{"compound": "Ni9Sb2Ta", "space_group": "P4/mmm", "system": "neutral Ni vacancy (site 3 of 4), 48 atoms per supercell", "method": "r²SCAN", "mean outward shift of the defect site's first shell of neighbours [Å]": -0.002, "largest shift of a host atom [Å]": 0.058}
{"compound": "Al8Fe4U", "space_group": "C2/m", "system": "neutral Al vacancy (12-fold site), 26 atoms per supercell", "method": "GGA-PBEsol", "mean outward shift of the defect site's first shell of neighbours [Å]": -0.046, "largest shift of a host atom [Å]": 0.203}
{"compound": "Cu2STe2Zr", "space_group": "P-1", "system": "neutral Te vacancy (4-fold site), 24 atoms per supercell", "method": "r²SCAN", "mean outward shift of the defect site's first shell of neighbours [Å]": 0.426, "largest shift of a host atom [Å]": 0.701}
{"compound": "Ga6AlN7", "space_group": "Cm", "system": "neutral Ga vacancy (site 3 of 6), 28-atom cell", "method": "r²SCAN", "mean outward shift of the defect site's first shell of neighbours [Å]": 0.188, "largest shift of a host atom [Å]": 0.215}
{"compound": "ordered ZnSe0.5Te0.5", "space_group": "R3m", "system": "neutral Te vacancy (site 1 of 4), 48 atoms per supercell", "method": "r²SCAN", "mean outward shift of the defect site's first shell of neighbours [Å]": -0.332, "largest shift of a host atom [Å]": 1.343}
{"compound": "CoNi", "space_group": "P-3m1", "system": "neutral Ni on the Co site, 36 atoms per supercell", "method": "r²SCAN", "mean outward shift of the defect site's first shell of neighbours [Å]": 0.000, "largest shift of a host atom [Å]": 0.008}
{"compound": "In4SbSe3", "space_group": "I4/mmm", "system": "neutral Se vacancy (site 1 of 2), 32 atoms per supercell", "method": "r²SCAN", "mean outward shift of the defect site's first shell of neighbours [Å]": -0.133, "largest shift of a host atom [Å]": 0.516}
{"compound": "ordered CdS0.5Te0.5", "space_group": "R3m", "system": "neutral Cd on the Te site (site 2 of 4), 48 atoms per supercell", "method": "r²SCAN", "mean outward shift of the defect site's first shell of neighbours [Å]": 0.010, "largest shift of a host atom [Å]": 0.194}
{"compound": "HfNbTe8Zr2", "space_group": "P-1", "system": "neutral Te on the Zr site, 24 atoms per supercell", "method": "r2SCAN+D3(BJ)", "mean outward shift of the defect site's first shell of neighbours [Å]": 0.064, "largest shift of a host atom [Å]": 0.107}
{"compound": "Al3Co2Cu2", "space_group": "Cm", "system": "neutral Al on the Co site (13-fold site), 35 atoms per supercell", "method": "r²SCAN", "mean outward shift of the defect site's first shell of neighbours [Å]": 0.047, "largest shift of a host atom [Å]": 0.177}
{"compound": "Ir3V2Zn", "space_group": "P4/mmm", "system": "neutral vanadium vacancy, 24 atoms per supercell", "method": "r²SCAN", "mean outward shift of the defect site's first shell of neighbours [Å]": -0.072, "largest shift of a host atom [Å]": 0.263}
{"compound": "Pd6PtSc", "space_group": "P4/mmm", "system": "neutral Pt vacancy, 32 atoms per supercell", "method": "r²SCAN", "mean outward shift of the defect site's first shell of neighbours [Å]": -0.020, "largest shift of a host atom [Å]": 0.031}
{"compound": "La2LuO9Y3", "space_group": "P3m1", "system": "neutral La vacancy (site 1 of 2), 45 atoms per supercell", "method": "r²SCAN", "mean outward shift of the defect site's first shell of neighbours [Å]": 0.196, "largest shift of a host atom [Å]": 0.330}
{"compound": "ordered LaP0.5As0.5", "space_group": "P4/mmm", "system": "neutral As vacancy, 32 atoms per supercell", "method": "GGA-PBEsol", "mean outward shift of the defect site's first shell of neighbours [Å]": 0.062, "largest shift of a host atom [Å]": 0.065}
{"compound": "CsCuSe2Zn", "space_group": "Cmme", "system": "neutral Se on the Cu site, 30 atoms per supercell", "method": "r²SCAN", "mean outward shift of the defect site's first shell of neighbours [Å]": 0.357, "largest shift of a host atom [Å]": 0.647}
{"compound": "Au3Ba2Ge", "space_group": "Pmm2", "system": "neutral Ba vacancy (next to 8 Au and 4 Ge), 24 atoms per supercell", "method": "r²SCAN", "mean outward shift of the defect site's first shell of neighbours [Å]": -0.190, "largest shift of a host atom [Å]": 0.728}
{"compound": "B4Ir4La", "space_group": "P42/n", "system": "neutral Ir vacancy, 36 atoms per supercell", "method": "r²SCAN", "mean outward shift of the defect site's first shell of neighbours [Å]": -0.037, "largest shift of a host atom [Å]": 0.242}
{"compound": "Cd3Zn3STe5", "space_group": "P1", "system": "neutral Zn-on-Cd antisite (site 1 of 3), 24-atom cell", "method": "r²SCAN", "mean outward shift of the defect site's first shell of neighbours [Å]": -0.134, "largest shift of a host atom [Å]": 0.170}
{"compound": "Mo5Ta11", "space_group": "Pm", "system": "neutral Mo on the Ta site (site 2 of 8), 32 atoms per supercell", "method": "r²SCAN", "remark": "doubtful: a label or description may not fit the structure that was computed", "mean outward shift of the defect site's first shell of neighbours [Å]": -0.014}
{"compound": "Bi2Pd", "space_group": "Pa-3", "system": "neutral Pd on the Bi site, 24 atoms per supercell", "method": "r²SCAN", "mean outward shift of the defect site's first shell of neighbours [Å]": -0.215, "largest shift of a host atom [Å]": 0.931}
{"compound": "AuBaS3Sc", "space_group": "P21/m", "system": "neutral Au vacancy, 48 atoms per supercell", "method": "r²SCAN", "mean outward shift of the defect site's first shell of neighbours [Å]": 0.053, "largest shift of a host atom [Å]": 1.083}
{"compound": "BaLa2O4", "space_group": "Cmcm", "system": "neutral La-on-Ba antisite, 28-atom cell", "method": "r²SCAN", "mean outward shift of the defect site's first shell of neighbours [Å]": -0.235, "largest shift of a host atom [Å]": 0.256}
{"compound": "Ti3TaRu4", "space_group": "P4/mmm", "system": "neutral Ta-on-Ru antisite (8-fold site), 32-atom cell", "method": "r²SCAN", "mean outward shift of the defect site's first shell of neighbours [Å]": 0.011, "largest shift of a host atom [Å]": 0.049}
{"compound": "SrZnSb2", "space_group": "P4/nmm", "system": "neutral Sb-on-Zn antisite, 32-atom cell", "method": "r²SCAN", "mean outward shift of the defect site's first shell of neighbours [Å]": 0.142, "largest shift of a host atom [Å]": 0.189}